diamond cubic Si (Fd-3m), Au on Si's site next to C on Si's site, charge 0, spin 1/2, about Cs symmetry, nucleus: Si with 4 Si at 2.35 to 2.38 Å, 5.86 Å from the atom with the most spin, mean of 2 alike; r²SCAN on HSE06 geometries; Voronoi atomic spin population ρ: 0.033 electrons